Simulation summary

Co4NiSi5 [No. 83], neutral nickel on the silicon site (NiSi) (8-fold site), 30-atom cell, from the pure elements | HSE06 (remark: doubtful: it includes the strain energy of another functional's geometry) | E_f -2.01 eV
CdGeO4Zn [No. 8], neutral fluorine interstitial defect (F_i), 28-atom cell, from the pure elements | GAM (remark: doubtful: it includes the strain energy of another functional's geometry) | E_f -0.33 eV
Cu3Ga4InO8 [No. 25], neutral indium on the gallium site (InGa) (site 1 of 2), 32-atom cell, from the pure elements | PET-OMAD-S (machine-learned potential) | E_f 1.49 eV
Al3Ga3InSb7 [No. 44], neutral vacant gallium site (VGa) (site 1 of 3), 28-atom cell, from the pure elements | PBEsol | E_f 2.29 eV
HgS2SeZn2 [No. 160], neutral vacant sulfur site (VS) (next to 1 Hg and 3 Zn), 24-atom cell, from the pure elements | HSE06 (remark: doubtful: it includes the strain energy of another functional's geometry) | E_f 2.26 eV
SSe9Sn3Ti2 [No. 1], neutral vacant tin site (VSn) (site 2 of 3), 30-atom cell, from the pure elements | optB88-vdW (remark: doubtful: it includes the strain energy of another functional's geometry) | E_f 2.71 eV
Co4RhTi [No. 216], neutral vacant cobalt site (VCo), 24-atom cell, from the pure elements | optPBE-vdW (remark: doubtful) | E_f 1.09 eV
AlC2InV4 [No. 187], neutral vacant carbon site (Va_C), 32-atom cell, from the pure elements | HSE06 (remark: doubtful: it includes the strain energy of another functional's geometry) | E_f 2.82 eV